DFT results

Crystal; Case; Functional; Remark; Bond length Zn-C [Å]; Shortest bond length Zn-F (to the surface) [Å]; Longest bond length Zn-F (to the surface) [Å]; Height above the adsorbate-free surface's top heavy atom [Å]
AlN (0001) face with adsorbed fluorine (F/top-layer Al atomic ratio = 0.75); "Zn atom (in C2H5Zn; bonded to C, and to 3 F of the surface) of reacted ZnEt2 (split into C2H5Zn (on F) and C2H5 (on Al)), at a coverage of 1.00/nm²"; r2SCAN+rVV10; "the slab has an unscreened polarization field; other products may be lower"; 1.92; 2.04; 2.13; 1.2